Crystal, Symmetry, Case, Functional, Calculated smallest direct gap [eV]
AlIn4As5, R3m, -, rSCAN, 0.164
NbLiS3, R3c, -, PBE0@PBE, 2.619
W2S3Se, P-3m1, -, PBE+D3(BJ), 1.690
Sn2SSe3, P-3m1, -3% equibiaxial strain in (0001), PBE0@PBE, 2.040
Al4PAs2Sb, Pmm2, +1% equibiaxial strain in (001), HSE06@PBE, 1.437
Al2In2PSb3, Pmm2, -, vdW-DF-C09, 0.160
orthorhombic potassium metaniobate, -, sheared by +2.25% between the [100] and [010] axes, GW (G₀W₀@PBE), 4.059
AlCd2AgS4, Pmn2_1, -, HSE06@PBE, 2.584